Within DFT (r2SCAN), CsPbBr2Cl in Cmc21 is found to have a hole conductivity effective mass (directional harmonic mean) of 0.616 m0, a highest Gamma-point phonon wavenumber of the calculated cell of 159.0 cm⁻¹ and an excess enthalpy over a mechanical mixture of Cmcm CsPbBr3 and Cmcm CsPbCl3 of 5.252 meV/atom.

Within DFT-PBEsol, RbMgSbCl6 in P312 (on the lattice of RbMgSbBr6) is found to have a calculated band gap of 3.24 eV.

Sn5C in P3m1 was studied in MS-PBEl, where its electronic DOS in a window of about ±0.2 eV centered on the Fermi energy equals 0.278 states/eV per atom.

Within DFT (r2SCAN), ScTaN2O in Ima2 is found to have a hole conductivity effective mass (directional harmonic mean) of 0.416 m0.

Within LDA (VWN), SrNiCuGa in R3m is found to have a calculated band gap of 0.00 eV.

Within RPA@r2SCAN, KLiO2 in P6_3/mmc is found to have a formation energy of -1.38 eV/atom.

Ca2HgF6 in Immm (-1.2% biaxial strain in the (001) plane) was studied in hybrid DFT (HSE06), where its calculated band gap equals 5.03 eV.

TiZrGe in P4/nmm was studied in HSE12s+SOC, where its atomic volume equals 18.3 Å3/atom.

Ba2SrSc in P4mm was studied in DFT-PBEsol, where its ρ × λ (directional average) equals 27.48 10⁻¹⁶ Ω m², its ρ_0λ within the basal plane equals 27.23 10⁻¹⁶ Ω m², its polycrystalline Poisson's ratio ν (Hill average) equals 0.227, its polycrystalline P-wave velocity equals 2.629 km/s, its S-wave velocity of the polycrystalline material equals 1.563 km/s and its Debye temperature from elastic constants equals 144.9 K.

RhCu3Al4 in P4/mmm was studied in DFT-PBEsol, where its electronic DOS in a window of about ±0.2 eV centered on the Fermi energy equals 0.332 states/eV per atom, its Voigt–Reuss–Hill shear modulus equals 52.91 GPa, its isotropic Young's modulus in the Voigt–Reuss–Hill (VRH) scheme equals 141.8 GPa, its C11 equals 179.0 GPa, its C12 equals 120.7 GPa and its C13 equals 136.4 GPa.

LaNaOTe in P4/nmm was studied in DFT-PBEsol, where its bulk modulus B equals 54 GPa.

YNbO4 in P2/c was studied in DFT (LDA) (remark: doubtful: it includes the strain energy of another functional's geometry), where its formation energy equals -3.60 eV/atom.

In2Se5 in I4/m was studied in PET-OMAD-S (machine-learned potential) (remark: without LO-TO splitting), where its highest phonon wavenumber at q = 0 (without LO–TO splitting) equals 235 cm⁻¹.

MgNi2Zn3 in P6/mmm (on the lattice of MgPd2Zn3) was studied in DFT-PBEsol, where its magnetic moment per atom equals 0.00 μB per atom.

Within DFT (r2SCAN), BaMgAg2V2O8 in P-3 (+2.25% uniaxial strain along [1-100]) (remark: without LO-TO splitting) is found to have a highest phonon wavenumber at q = 0 (without LO–TO splitting) of 877 cm⁻¹.

ZrTiN2 in P-6 was studied in DFT-PBEsol, where its formation energy equals -1.51 eV/atom.

Pb3SnSeTe3 in P4/mmm (+3% biaxial strain in the (001) plane) was studied in DFT (LDA), where its energy difference ΔE with respect to the unstrained lattice equals 23.58 meV/atom and its ⟨σ_∥⟩ (tension positive) equals 3.747 GPa.

Within PET-OMAD-S (machine-learned potential), Cs2Mg2SnTe4 in C2/m is found to have an atomic volume of 36.7 Å3/atom.

Within hybrid DFT (HSE06), ScLaAgCu in F-43m is found to have an electronic DOS in a window of about ±0.2 eV centered on the Fermi energy of 0.557 states/eV per atom.

TiSiC2 in P-4m2 (+0.8% uniaxial strain along [100]) was studied in DFT (r2SCAN), where its lowest Γ-point phonon frequency excluding acoustic modes (imaginary reported as negative) equals 274.3 cm⁻¹, its lattice thermal conductivity at room temperature, averaged over x, y and z equals 100.9 W/(m·K), its in-plane (⊥ c) lattice thermal conductivity at room temperature equals 117.5 W/(m·K), its c-axis phonon thermal conductivity κ_ph at room temperature equals 67.77 W/(m·K) and its direction-averaged lattice contribution to the thermal conductivity at room temperature with every element isotopically pure equals 112.1 W/(m·K).

Within rVV10, Cu2VTe4 in P-42m is found to have a bulk modulus B of 25 GPa.

Sc3Sb2Se in P-3m1 was studied in DFT (r2SCAN), where its volumetric mass density equals 5.338 g/cc, its mean nearest-neighbour (NN) spacing equals 2.857 Å, its a-axis lattice constant equals 4.055 Å, its c lattice constant equals 9.990 Å and its average Sc-site bond length (6 nearest neighbors) equals 2.874 Å.

Within DFT (r2SCAN), KIrS2 in R3m is found to have an atomic volume of 20.2 Å3/atom.

WAl2 in Cmcm (at 1.5 GPa) was studied in MN12-L, where its calculated band gap equals 0.00 eV.